DFT results

NiMo17N36 (space group R3m) / r2SCAN / shear modulus 200 GPa / Young's modulus 501 GPa
Hf4TaN4 (space group I4/m) / PBEsol / density 14.26 g/cm³ / energy above competing phases 48 meV/atom / states at Fermi level 0.30 per eV per atom
triclinic Cs2Li2TiO4 (space group No. 2) / r2SCAN / volume 17 Å³ per atom
BeO (space group P42/mnm) / r2SCAN / bulk modulus 213 GPa [observed: BeO (P63mc): bulk modulus 220 GPa]